Computed values

Hg₂ZnS₃ (C2, #5) was studied in PBE+D3(BJ), where its mean distance from the S site to its first shell of neighbours equals 2.389 Å.